Compound  Symmetry  Case  Theory  Remark  Three-dimensional migration energy [eV]
BN  F-43m  Zr migration by the interstitial mechanism, zinc-blende, charge +4  HSE06 hybrid DFT  In r2SCAN a form with the displaced host atom further from the guest, or the host further rearranged, lies up to 0.6 eV below the lowest compact form  3.87